Task: estimate the HSE06 hybrid DFT result for a Sn-for-In substitution (SnIn) (site 1 of 4) in monoclinic In4GaAl2N7 [Cm] (on 1 of 8 sublattice sites) (remark: doubtful: it includes the strain energy of another functional's geometry).
Answer: substitutional energy 1.11 eV

Q: What does optB88-vdW give for Pb substituting for Sb in Hf4SbAs2P [P-6m2] (1 in 4) (remark: doubtful: it includes the strain energy of another functional's geometry)?
A: The substitutional energy is 1.37 eV.

Task: estimate the PET-OMat-S (machine-learned potential) result for an Al-for-Fe substitution (AlFe) in L12 FePd3 (on 1 of 8 sublattice sites).
Answer: substitutional energy -2.04 eV

Task: estimate the SevenNet-0 (machine-learned potential) result for a Hf-for-Ta substitution (HfTa) in tetragonal Ti2TaSb [P4_2/mmc] (on 1 of 8 sublattice sites).
Answer: substitutional energy -0.15 eV